- Ba3SrSi8 (P-3m1): PET-MAD-S 1.6 (machine-learned potential) bulk modulus 51 GPa